Computed values

| Compound | Space group | Case | Theory | Remark | Result |
|---|---|---|---|---|---|
| ZrTiNbN3 (010) surface | Imm2 | film thickness 6.6 Å | DFT-PBEsol | - | DOS within ~0.2 eV of E_F 0.389 states/eV per atom |
| GaVGe2 (11-20) surface | P3m1 | film thickness 6.2 Å | DFT-PBE | doubtful: the cell's symmetry or starting geometry may have kept it from a lower structure | DOS within ~0.2 eV of E_F 0.662 states/eV per atom |
| MoCoSi | F-43m | - | DFT-PBE | - | DOS within ~0.2 eV of E_F 1.261 states/eV per atom; average Fermi velocity 1.820 10⁵ m/s; near-E_F spin polarization 53.21 %; maximum local spin moment 0.347 Bohr magnetons; polycrystalline shear modulus in the Voigt-Reuss-Hill approximation 82.03 GPa; Hill-averaged Young's modulus 217.2 GPa |
| ThOs2Si2 (100) surface | I4/mmm | film thickness 8.4 Å | rVV10 | - | DOS within ~0.2 eV of E_F 0.714 states/eV per atom |
| Ag2CuAl2 | Immm | (010) surface, 7.8 Å film | DFT-r2SCAN | - | DOS within ~0.2 eV of E_F 0.369 states/eV per atom |
| W4BO (100) surface | I-4m2 | film thickness 8.7 Å | RPBE | - | DOS within ~0.2 eV of E_F 0.515 states/eV per atom |
| Co (111) surface | Fm-3m | film thickness 10.0 Å | RPBE | - | DOS within ~0.2 eV of E_F 1.129 states/eV per atom; near-E_F spin polarization -74.82 %; maximum local spin moment 1.733 Bohr magnetons |
| L12 NbRu3 (111) surface | - | film thickness 6.7 Å | DFT-PBE | - | DOS within ~0.2 eV of E_F 1.336 states/eV per atom |
| Li2Sn5 (100) surface | P4/mbm | film thickness 15.2 Å | DFT-PBEsol | - | DOS within ~0.2 eV of E_F 0.346 states/eV per atom |
| NbWSi4 | C2/m | (100) surface, 16.0 Å film | DFT-r2SCAN | - | DOS within ~0.2 eV of E_F 0.411 states/eV per atom |
| rock-salt NbC | Fm-3m | (110) surface, 12.6 Å film | DFT-PBEsol | - | DOS within ~0.2 eV of E_F 0.444 states/eV per atom |
| SnSi2CGe2 | I-4m2 | - | DFT-PBEsol | doubtful | DOS within ~0.2 eV of E_F 0.322 states/eV per atom |
| Hf3S3Te2Se | P31m | - | DFT-PBE | doubtful | DOS within ~0.2 eV of E_F 0.093 states/eV per atom |
| ZrNi | - | (010) thin film, thickness ~10 Å, Ti replacing the outermost Zr atoms | DFT-PBE | - | DOS within ~0.2 eV of E_F 1.238 states/eV per atom |
| Ag (001) surface | Fm-3m | film thickness 4.1 Å | SCC-DFTB (tight binding) | - | DOS within ~0.2 eV of E_F 0.436 states/eV per atom |
| Ni2P2As3F3 | Cm | 2D form, 1 layer thick | rev-vdW-DF2 | doubtful | DOS within ~0.2 eV of E_F 0.215 states/eV per atom |
| CuSn3O4 | I4mm | - | rev-vdW-DF2 | - | DOS within ~0.2 eV of E_F 0.292 states/eV per atom; near-E_F spin polarization 12.00 %; maximum local spin moment 0.221 Bohr magnetons |
| rock salt ZrC (110) surface | - | film thickness 8.3 Å | DFT-PBEsol | - | DOS within ~0.2 eV of E_F 0.472 states/eV per atom |
| eta-MgZn2 (10-10) surface | - | film thickness 8.9 Å | DFT-r2SCAN | doubtful | DOS within ~0.2 eV of E_F 0.283 states/eV per atom |
| In | - | (111) thin film, thickness ~9 Å, W replacing the outermost In atoms | DFT-PBEsol | - | DOS within ~0.2 eV of E_F 1.323 states/eV per atom |
| WSiGe (010) surface | Pmmn | film thickness 8.0 Å | DFT-r2SCAN | - | DOS within ~0.2 eV of E_F 0.569 states/eV per atom |
| Nb2SiC (110) surface | P4/mmm | film thickness 7.3 Å | optB88-vdW | - | DOS within ~0.2 eV of E_F 0.630 states/eV per atom |
| Zr2SiGe | P21/m | (010) surface, 7.7 Å film | DFT-PBE | - | DOS within ~0.2 eV of E_F 0.517 states/eV per atom |
| PtNiGeSi (010) surface | Pmc2_1 | film thickness 11.8 Å | DFT-PBEsol | - | DOS within ~0.2 eV of E_F 0.474 states/eV per atom |